Computed values

PBEsol gives GaAlN₂ (P3m1, no. 156) a c13 of 98.33 GPa, a c33 of 381.0 GPa, a c44 of 96.96 GPa, a VRH Poisson's ratio of 0.260, a Vickers hardness H_V from an empirical formula of 16.93 GPa and an isotropic aggregate V_P of 8.545 km s⁻¹.